Calculations on NiNbVO6 [P1] with SevenNet-l3i5 (machine-learned potential) (remark: doubtful; without LO-TO splitting) yield a highest zone-center phonon of 886 cm-1.
With PBEsol+SOC, we obtain for AlHI [Immm] (remark: doubtful: it includes the strain energy of another functional's geometry) a formation energy of -0.03 eV/atom.
Calculations on CaZnMo2O8 [I-4] with DFT (PBEsol) (remark: doubtful: the cell and its end members may not have kept one structure) yield an energy of mixing from CaMoO4 and ZnMoO4 in the I41/a structure of 29.42 meV/atom.
Calculations on Mg2HfZr7Zn2 [I4mm] (+3% uniaxial strain along [001], other dimensions held) with MACE-MPA-0 (machine-learned potential) yield an energy relative to the unstrained cell of 4.557 meV/atom and a uniaxial stress, positive in tension of 2.227 GPa.
Calculations on BePb4S5 [R-3m] with r2SCAN meta-GGA yield a volume of 23.6 Å³/atom.
With DFT (PBEsol), we obtain for YInOSe2 [P4/nmm] (remark: without LO-TO splitting) a highest zone-center phonon of 488 cm-1.
With DFT (PBEsol), we obtain for LiMgTlO3 [Imm2] a calculated band gap of 0.86 eV.
Calculations on Ta3Sb2 [R-3m] (at the lattice parameters of Sc3Sb2) with r2SCAN meta-GGA yield a lowest optical phonon at the zone centre (negative if imaginary) of -35.80 cm⁻¹.
Calculations on CuGa2AsS2 [I-4m2] with PBEsol+D3(BJ) yield an elastic constant C44 of 47.86 GPa, a Poisson's ratio (Hill average) of 0.316, a longitudinal speed of sound in a polycrystal of 5.288 km/s, a transverse speed of sound in a polycrystal of 2.741 km/s and an elastic Debye temperature of 339.4 K.
Calculations on Hf2NbN3 [Immm] with HSE03+SOC yield a calculated band gap of 0.00 eV.
Calculations on AuCuIn4 [P4/mmm] (+1% (110) biaxial strain) with r2SCAN meta-GGA yield a density of states within about 0.2 eV of the Fermi level of 0.327 states/eV per atom, an energy relative to the unstrained cell of 1.387 meV/atom and a mean in-plane stress, positive in tension of 1.077 GPa.
With DFT (PBEsol), we obtain for PbS2 [Pnnm] a formation energy of -0.28 eV/atom.